DFT results

compound  symmetry  system  theory  result
CuIn2PSe2  I-4m2  at 2 GPa  GGA-PBEsol  min. optical phonon freq. at Γ (imag. as negative) 44.09 1/cm
rhombohedral Sr$_2$HgI$_4$  R$\bar{3}$m, #166  -  DFT-LDA  min. optical phonon freq. at Γ (imag. as negative) 23.60 1/cm
tetragonal ZrAgAu  I4mm, #107  -  r²SCAN  min. optical phonon freq. at Γ (imag. as negative) 108.5 1/cm
MnCo2Al  Fm-3m  +1.2% biaxial strain in the (111) plane  GGA-PBEsol  min. optical phonon freq. at Γ (imag. as negative) 233.8 1/cm
trigonal Ga$_2$AlN$_3$  P3m1, #156  10 GPa  GGA-PBEsol  min. optical phonon freq. at Γ (imag. as negative) 117.7 1/cm; directionally averaged lattice thermal conductivity κ$_L$ at 300 K 163.9 W/(m K); κ$_L$ (⊥ c, 300 K) 183.7 W/(m K); κ$_{ph}$ ∥ c at 300 K 124.4 W/(m K); lattice thermal conductivity (κ$_{xx}$ + κ$_{yy}$ + κ$_{zz}$)/3 at 300 K with one isotope per element 184.7 W/(m K)
Ga3AlAsSb3  P3m1  -  PET-OMAD-S (machine-learned potential)  min. optical phonon freq. at Γ (imag. as negative) 37.41 1/cm
cubic Sr$_2$AuAs  Fm$\bar{3}$m, #225  with the lattice vectors of Ba$_2$AuAs  r²SCAN  min. optical phonon freq. at Γ (imag. as negative) 42.11 1/cm
tetragonal NaRhGa  P4/nmm, #129  -  r²SCAN  min. optical phonon freq. at Γ (imag. as negative) 103.9 1/cm